Calculated properties

Task: estimate the HSE06 hybrid DFT result for Mg₃Cd₂ZnTe₆ [P-4m2] (+0.5% uniaxial deformation along [001]).
Answer: mean strain normal to the load axis -0.197 %

Q: What does HSE06 hybrid DFT give for PbMoF₆ [P312] (+1.5% uniaxial deformation along [0001])?
A: The mean strain normal to the load axis is -0.807 %.

Q: What does HSE06 hybrid DFT give for In₂Al₅P₅Sb₂ [R3m] (+3% uniaxial deformation along [11-20])?
A: The mean strain normal to the load axis is -0.752 %.

Task: estimate the r2SCAN+rVV10 result for NbPt₄S₆Se₄ [P3m1] (+2.4% uniaxial deformation along [11-20]).
Answer: mean strain normal to the load axis -1.099 %

Task: estimate the HSE06 hybrid DFT result for BaZrN₂ [P4/nmm] (+1.5% uniaxial deformation along [001]).
Answer: mean strain normal to the load axis -0.389 %

Q: What does r2SCAN meta-GGA give for ScInAlN₃ [P3m1] (+2.4% uniaxial deformation along [0001])?
A: The mean strain normal to the load axis is -0.728 %.

Q: What does r2SCAN meta-GGA give for delafossite PtCoO₂ (-3% uniaxial deformation along [1-100])?
A: The mean strain normal to the load axis is 0.831 %.

Q: What does r2SCAN meta-GGA give for MgPt₂Al [P4/mmm] (+0.5% uniaxial deformation along [001])?
A: The mean strain normal to the load axis is -0.171 %.